crystal & symmetry & theory & result \\
\hline
CeBr2Cl2 & P2/c & r2SCAN+rVV10 shifted to the HSE06 gap & n (λ = 589 nm, E at 32° to a) 2.09; refractive index along the b axis at 589 nm 2.58; refractive index at 51° from [001] at a wavelength of 589 nm 2.67 \\
Na4MnPu3S8 & R-3m & r²SCAN & cell volume per atom 22.6 Å³/atom \\
SrCu11 & I41/amd & r²SCAN & free-carrier plasma frequency 5.11 eV; RMS Fermi velocity 6.55 ×10⁵ m/s; ρ·λ 13.1 ×10⁻¹⁶ Ω m²; plasma frequency along the direction where it is lowest 4.75 eV; largest principal value of ωp 5.76 eV; electrical resistivity times electron mean free path (ρ·λ) for transport along the best axis 10.5 ×10⁻¹⁶ Ω m² \\
Ac2O2(CN2) & P-3m1 & r²SCAN & n-type DOS effective mass 0.55 m_e; effective density of states for electrons at T = 300 K 1e+19 cm^-3; spacing of the two lowest CBs 1.02 eV; mh* 1.8 m_e; hole DOS mass mdh 12 m_e; effective density of states in the valence band at 300 K 1e+21 cm^-3 \\
SrSb2Te4 & Cmcm & r2SCAN+rVV10 & average Bader charge of Sr 1.48 e; average Bader charge of Sb 0.70 e; average Bader charge of Te -0.72 e \\
SrBiCuTe3 & P21/m & r2SCAN+rVV10 & Pugh ratio (K/G) 1.91; speed of longitudinal sound waves 3.12 km s⁻¹; transverse acoustic velocity 1.73 km s⁻¹; average sound velocity 1.93 km s⁻¹; T_Debye 182 K; κL,min 0.37 W/(m·K) \\
YCo3Zn2 & P6/mmm & r²SCAN & Fermi-level density of states 0.34 per eV per atom \\
Ti4N & Cmmm & r²SCAN & resistivity × MFP, worst axis 29.7 ×10⁻¹⁶ Ω m² \\
Sc2RhCuGa4 & Amm2 & r²SCAN & ε′(633 nm) -1.2; ε″(633 nm) 22 \\
Th5Bi3 & P63/mcm & r2SCAN+rVV10 & formation enthalpy -0.52 eV/atom \\
BaCaAuN & Cmcm & r²SCAN & formation enthalpy -0.85 eV/atom \\
Y5HfN6 & C2/m & r²SCAN & unscreened Drude plasma energy 3.91 eV; lowest unscreened intraband plasma energy over electric-field directions 3.71 eV; lowest-energy plasmon 1.54 eV; optical transparency window width ΔE above the plasmon 0.85 eV; opaque-surface solar absorptance α_sol 60 %; luminous transmittance T_lum for a 10 nm thin film 87 % \\